DFT results

[r2SCAN] TiMnAl2 (space group P4/mmm, no. 123), neutral vacancy on the titanium sublattice (VTi), 32-site supercell: mean outward NN displacement Δr around the defect = -0.033 Å, largest displacement of a host atom = 0.069 Å
[r2SCAN] V3FeGaSe8 (space group R3m, no. 160), neutral iron on the vanadium site (Fe_V), 26-site supercell: mean outward NN displacement Δr around the defect = 0.027 Å
[r2SCAN] GaAl5P4As2 (space group P3m1, no. 156), neutral vacancy on the phosphorus sublattice (VP) (site 4 of 4), 36-site supercell: mean outward NN displacement Δr around the defect = -0.202 Å, largest displacement of a host atom = 0.437 Å
[r2SCAN] Y2MnNi4P3 (space group P-4m2, no. 115), neutral vacancy on the nickel sublattice (VNi) (site 2 of 3), 40-site supercell: mean outward NN displacement Δr around the defect = 0.024 Å, largest displacement of a host atom = 0.077 Å